Calculated properties

crystal	space group	system	theory	remark	result
InPS	P21/m, monoclinic	-	HSE06	-	theoretical band gap 0.00 eV
ordered Mg0.125Zn0.875O	C2, monoclinic	neutral Zn vacancy defect (VZn) (site 1 of 4), 32-atom simulation cell	LDA	doubtful: the moment doesn't fit the electron count, so bands are partly filled on this k-mesh	M_tot per cell 1.594 μB; highest spin magnetic moment among all atomic sites 0.225 μB